[r2SCAN meta-GGA] Ti3TaC (C2/m): shear modulus of elasticity = 61 GPa, elastic modulus = 162 GPa
[r2SCAN meta-GGA] P1 Rh2(331) surface (Fm-3m, No. 225): E_vac − EF = 4.7 eV
[diffusion Monte Carlo on cohesion (with LDA's fixed nodes)] B1 CaS: diffusion Monte Carlo cohesive energy = 4.83 eV per atom [expt.: cohesive energy 4.85 eV per atom (rock-salt)]
[r2SCANh] Be2 C1 (P6_3mc, No. 186): magnetization M = 0.0 μB/atom
[r2SCAN meta-GGA] Ca1 Ru1 Se5 Si1 (Pc, No. 7): atomic volume = 24 Å³ per atom
[r2SCAN meta-GGA] Fe3Pt5 (Ibam): incompressibility = 224 GPa
[r2SCAN meta-GGA] Lu2Co15Ru2 (R-3m): incompressibility = 177 GPa
[r2SCAN meta-GGA] Pd8 Sb1(411) surface (I4/mmm, No. 139): E_vac − EF = 4.9 eV